Simulation summary

formula & system & theory & remark & result \\
\hline
Ge(111):H (one H per top Ge atom) after 0.8 nm⁻² of the H is displaced by F & 1.25 nm² surface cell & r²SCAN+rVV10 & - & Q_Bader (mean, before modification) of surface Ge that ends up bonded to 1 added F 0.31 e; post-modification mean Bader charge of surface Ge bound to 1 added F 0.66 e; pre-modification average Ge–Ge back-bond distance (bonds that remain unbroken) at surface Ge sites that bind 1 added F 2.438 angstrom; mean Ge–Ge back-bond length after modification, intact back bonds of surface Ge bonded to 1 added F 2.439 angstrom \\
clean Ag(111) surface after uptake of 10.4 O atoms/nm² & 0.86 nm² surface cell & r²SCAN+rVV10 & a rebuilt layer, which a real surface needn't reach & Q_Bader (mean, before modification) of surface Ag that ends up bonded to 1 added O 0.01 e; post-modification mean Bader charge of surface Ag bound to 1 added O 0.23 e; pre-modification average Ag–Ag back-bond distance (bonds that remain unbroken) at surface Ag sites that bind 1 added O 2.880 angstrom; mean Ag–Ag back-bond length after modification, intact back bonds of surface Ag bonded to 1 added O 2.893 angstrom \\
GaN(10-10) with one NH2 on each top Ga and one H on each top N, after adsorption of 8.1 HCl per nm² & 0.99 nm² surface cell & r²SCAN+rVV10 & - & mean Bader charge before the modification, lifted surface N bonded to 2 H of the added atoms -1.31 e; mean Bader charge after the modification, lifted surface N bonded to 2 H of the added atoms -1.13 e \\
clean Ir(100) surface after uptake of 27.2 F atoms/nm² & 1.18 nm² surface cell & r²SCAN+rVV10 & a rebuilt layer, which a real surface needn't reach & mean Bader charge before the modification, lifted surface Ir bonded to 6 F of the added atoms -0.06 e; mean Bader charge after the modification, lifted surface Ir bonded to 6 F of the added atoms 2.10 e; ⟨d_Ir–Ir⟩ of intact back bonds prior to surface modification (lifted surface Ir bearing 6 added F) 2.711 angstrom; bond length d_avg after modification (unbroken backbonds to Ir neighbors, lifted surface Ir coordinated to 6 added F) 3.019 angstrom \\
ZrN (100) surface, bare before adsorption, with 14.3 × 10¹⁴ O atoms/cm² adsorbed & 0.84 nm² surface cell & r²SCAN+rVV10 & a rebuilt layer, which a real surface needn't reach; the slab may be too thin & mean Bader charge before the modification, lifted surface Zr bonded to 4 O of the added atoms 1.99 e; mean Bader charge after the modification, lifted surface Zr bonded to 4 O of the added atoms 2.56 e; average length of the intact Zr–N back bonds before surface modification (lifted surface Zr bonded to 4 added O) 2.293 angstrom; mean d(Zr–N) of intact back bonds after modification (lifted surface Zr bearing 4 added O) 2.262 angstrom \\
initially bare hexagonal La2O3(0001), after adsorbing 5.8 HCl per nm² & 1.20 nm² cell & r²SCAN+rVV10 & a rebuilt layer, which a real surface needn't reach & Q_Bader (mean, before modification) of surface La that ends up bonded to 2 added Cl 2.09 e; post-modification mean Bader charge of surface La bound to 2 added Cl 2.12 e; ⟨d(La–O)⟩ of the intact back bonds before modification for surface La bonded to 2 of the added Cl atoms 2.523 angstrom; ⟨d(La–O)⟩ of the intact back bonds after modification for surface La bonded to 2 of the added Cl atoms 2.565 angstrom \\
initially clean rutile GeO2(110) with 2.8 adsorbed HBr molecules per nm² & 1.07 nm² surface cell & r²SCAN+rVV10 & sensitive to the slab's thickness & Q_Bader (mean, before modification) of surface O that ends up bonded to 1 added H -1.23 e; post-modification mean Bader charge of surface O bound to 1 added H -1.25 e; ⟨d(O–Ge)⟩ of the intact back bonds before modification for surface O bonded to 1 of the added H atoms 1.787 angstrom; ⟨d(O–Ge)⟩ of the intact back bonds after modification for surface O bonded to 1 of the added H atoms 1.913 angstrom \\
clean Au(111) surface after uptake of 10.3 O atoms/nm² & 0.87 nm² surface cell & r²SCAN+rVV10 & a rebuilt layer, which a real surface needn't reach & mean Bader charge before the modification, lifted surface Au bonded to 2 O of the added atoms -0.04 e; mean Bader charge after the modification, lifted surface Au bonded to 2 O of the added atoms 0.54 e; ⟨d_Au–Au⟩ of intact back bonds prior to surface modification (lifted surface Au bearing 2 added O) 2.899 angstrom; bond length d_avg after modification (unbroken backbonds to Au neighbors, lifted surface Au coordinated to 2 added O) 3.035 angstrom \\
hydroxylated α-Al2O3(0001) with 15.3 bridge-bonded OH per nm², in which 5.1 OH per nm² have been substituted by Br & 1.37 nm² surface cell & r²SCAN+rVV10 & a rebuilt layer, which a real surface needn't reach & mean Bader charge before the modification, lifted surface Al bonded to 2 Br of the added atoms 2.60 e; mean Bader charge after the modification, lifted surface Al bonded to 2 Br of the added atoms 2.49 e \\
α-quartz SiO2(10-10) with 7.6 vicinal silanols per nm², after adsorbing 6.1 HF per nm² & 1.31 nm² surface cell & r²SCAN+rVV10 & - & Q_Bader (mean, before modification) of surface Si that ends up bonded to 1 added F 3.36 e; post-modification mean Bader charge of surface Si bound to 1 added F 3.37 e; ⟨d(Si–O)⟩ of the intact back bonds before modification for surface Si bonded to 1 of the added F atoms 1.616 angstrom; ⟨d(Si–O)⟩ of the intact back bonds after modification for surface Si bonded to 1 of the added F atoms 1.607 angstrom \\
β-Si3N4(0001) with 6.0 OH and 6.0 NH per nm², after Br-for-OH exchange at 2.0 per nm² & 1.50 nm² surface cell & r²SCAN+rVV10 & the starting surface has a lower form & Q_Bader (mean, before modification) of surface Si that ends up bonded to 1 added Br 3.25 e; post-modification mean Bader charge of surface Si bound to 1 added Br 3.12 e; ⟨d(Si–N)⟩ of the intact back bonds before modification for surface Si bonded to 1 of the added Br atoms 1.724 angstrom; ⟨d(Si–N)⟩ of the intact back bonds after modification for surface Si bonded to 1 of the added Br atoms 1.717 angstrom \\